Calculated properties

At the DFT (r2SCAN) level, a (01-18) slab of gurimite (Ba3V2O8) shows a surface energy σ of 0.66 J m-2.